Simulation summary

[RPBE] molybdenum at the coincidence-lattice interface between Ru(0001) and the Ta-terminated (0001) face of WC-type TaN, A = 1.01 nm² per solute, coincidence lattice of 16:13 surface meshes, azimuthal rotation 13.9°, TaN strained by 2.2% and 2.2% (remark: the same calculation in r2SCAN missed its lab check; an idealized interface, with no sites tried inside the TaN; the conductor would break within itself first): Δ(2γ_int) per solute atom in the Rice-Wang model, solute on the Ru fracture surface (negative = embrittling) = -0.28 eV
[RPBE] Sn impurity at the (10-12) symmetric tilt boundary with [1-210] tilt axis in hexagonal close-packed Ru, 1 solute atom per 0.69 nm² (remark: only its sign in r2SCAN was checked against measurements): Rice-Wang change in work of separation per solute atom, solute left in its as-cleaved position (negative if embrittling) = -0.87 eV
[r2SCAN] interstitial O at the coincidence interface of tetragonal MoSi2(110) with β-Si3N4(0001), A = 0.53 nm² per solute, coincidence lattice of 3:1 surface meshes, azimuthal rotation 29.9°, Si3N4 strained by 3.1% and 2.8% (remark: this method missed its lab check; an idealized interface, with no sites tried inside the Si3N4; the fracture surfaces are metastable; includes a transfer of charge that parted faces wouldn't have): change in Griffith work of interfacial separation per solute atom (Rice-Wang, negative if embrittling), solute on the Si3N4 fracture surface = 2.40 eV, change in interfacial work of separation ΔW_sep per area, solute on the Si3N4 side after fracture = 0.72 J m⁻²
[RPBE] Al at the fcc Cu Σ5 (310)[001] symmetric tilt GB, 1 solute atom per 0.81 nm² (remark: only its sign in r2SCAN was checked against measurements): solute-induced change in the work of separation per solute atom in the Rice-Wang model, lowest-energy site on either fracture surface (negative = embrittling) = 0.14 eV
[r2SCAN] interstitial O at the Σ5 (210)[001] symmetric tilt grain boundary in CsCl-type RuAl, one solute atom per 1.19 nm² (remark: not checked against measurements; the host has moments that may be an artifact): Rice-Wang change in work of separation per solute atom, solute left in its as-cleaved position (negative if embrittling) = -1.52 eV, ΔW_sep (solute at its as-cleaved surface site) = -0.20 J m⁻², energy to move an interstitial solute from bulk RuAl to the free surface, solute as found on cleavage (negative if bound) = -2.25 eV
[RPBE] Al-doped Σ3 (111)[1-10] symmetric tilt grain boundary of fcc Rh, 1 solute atom per 0.75 nm² (remark: only its sign in r2SCAN was checked against measurements): solute-induced change in the work of separation per solute atom in the Rice-Wang model, lowest-energy site on either fracture surface (negative = embrittling) = -0.20 eV
[rev-vdW-DF2] interstitial C at the coincidence interface of NiAl(110) with two sheets of graphene, 1 solute per 1.04 nm², 9:20 surface-cell coincidence, twist 30°, graphene strain 0.8% and -1.2% (remark: the same calculation in r2SCAN missed its lab check; an idealized interface, with no sites tried inside the graphene): change in Griffith work of interfacial separation per solute atom (Rice-Wang, negative if embrittling), solute on the NiAl fracture surface = 0.04 eV
[r2SCAN] hydrogen segregated at the Cu(111)∥Ti(0001) coincidence interface, 1 solute per 0.66 nm², 4:3 surface unit cell match, twist angle 30°, Ti strain -0.6% and -0.6% (remark: this method missed its lab check; an idealized interface, with no sites tried inside the Ti; the conductor would break within itself first): Δ(2γ_int) per solute atom in the Rice-Wang model, solute on the Ti fracture surface (negative = embrittling) = -0.71 eV, work of separation with solute minus that without, per area (solute on the Ti side of the fracture) = -0.17 J m⁻²
[RPBE] Ti substituting for Al at the Σ5 (310)[001] symmetric tilt grain boundary in θ-CuAl2, one solute atom per 0.91 nm² (remark: not checked against measurements): solute-induced change in the work of separation per solute atom in the Rice-Wang model, lowest-energy site on either fracture surface (negative = embrittling) = 0.41 eV
[RPBE] Al at the coincidence interface of Rh(111) with Al-terminated α-Al2O3(0001), A = 0.75 nm² per solute, coincidence lattice of 3:1 surface meshes, azimuthal rotation 30°, Al2O3 strained by -2.2% and -2.2% (remark: the same calculation in r2SCAN missed its lab check; an idealized interface, with no sites tried inside the Al2O3; the cell's two interfaces act on each other across the thin layer): Δ(2γ_int) per solute atom in the Rice-Wang model, solute on the Rh fracture surface (negative = embrittling) = 0.08 eV
[RPBE] interstitial H at the coincidence interface of NiAl(110) with bcc Ta(110), 1 solute per 0.70 nm², 2:3 surface unit cell match, twist angle 0°, Ta strain 0.1% and 0.1% (remark: the same calculation in r2SCAN missed its lab check; an idealized interface, with no sites tried inside the Ta; the conductor would break within itself first): Δ(2γ_int) per solute atom in the Rice-Wang model, solute on the Ta fracture surface (negative = embrittling) = -0.74 eV
[RPBE] Al3Sc(111)/α-quartz SiO2(0001) CSL heterointerface (O-terminated SiO2) with interstitial H, A = 0.87 nm² per solute, coincidence lattice of 3:4 surface meshes, azimuthal rotation 30°, SiO2 strained by 1.7% and 1.7% (remark: the same calculation in r2SCAN missed its lab check; an idealized interface, with no sites tried inside the SiO2; the partner has distorted; a lower structure may exist; the conductor would break within itself first; the fracture surfaces are metastable; the bare oxygen-rich face may have a lower form): change in Griffith work of interfacial separation per solute atom (Rice-Wang, negative if embrittling), solute on the Al3Sc fracture surface = -0.04 eV